First-principles data

DFT (PBEsol) predicts that Co3IrSb4P4 in P1 has a mixing enthalpy with respect to P21/c IrSbP and P21/c CoSbP of 16.05 meV per atom.